DFT results

half-Heusler TiIrAs, external pressure of 2 GPa; HISS; V/N 16.6 Å³/atom
NaScO2 (R-3m, No. 166), external pressure of 12 GPa; r²SCAN; V/N 14.4 Å³/atom